Within HISS, BaSrPdAg (space group F-43m) (remark: without LO-TO splitting) is found to have a maximum zone-center phonon frequency (no LO-TO splitting) of 109 cm^-1.
AgIn3Sb2Te2 (space group P-4m2, no. 115) (+1% (001) biaxial strain) was studied in r2SCAN (remark: without LO-TO splitting), where its maximum zone-center phonon frequency (no LO-TO splitting) equals 177 cm^-1.